Compound	Space group	Case	Functional	Remark	Net spin moment of the cell [μB]	Largest spin moment on one atom [μB]
Cd1 O1	Pmmn, orthorhombic	neutral vacant cadmium site (site 1 of 2), 24-atom supercell	revTPSS	-	2	0.487
Cd2ZnS2Te	P3m1	In substituting for Cd (site 4 of 4), 6.25% In	mTASK	doubtful: the moment doesn't fit the electron count, so bands are partly filled on this k-mesh	0.778	0.262
Cu5 O13 Sc5	P1, triclinic	yttrium incorporated on the scandium sublattice (site 3 of 5), dopant: Y, 20%	GGA-PBEsol	-	0.000	0.330
Ba1 C1 F2 Mn1 O3	P6<sub>3</sub>/m, hexagonal	chlorine incorporated on the oxygen sublattice, 1 of 18 replaced	mBEEF	-	29	4.594
PtS	P42/m	Mo substituting for Pt (site 3 of 3), 1 in 16	r²SCAN	-	3.926	2.512
Cu1 S7 Sn1 Y3	P6<sub>3</sub>, hexagonal	phosphorus incorporated on the sulfur sublattice (site 1 of 3), 1 of 14 replaced	r2SCAN+D3(BJ)-ATM	doubtful: the moment doesn't fit the electron count, so bands are partly filled on this k-mesh	0.794	0.207
wurtz-stannite Ag<sub>2</sub>CdSiS<sub>4</sub>	-	niobium incorporated on the silver sublattice, 1 of 8 replaced	OFR2	-	3.926	2.038
Ag1 Al3 As2 Se2	P-4m2, tetragonal	tin incorporated on the arsenic sublattice, 1 of 8 replaced	GGA-PBEsol	doubtful	0.329	0.060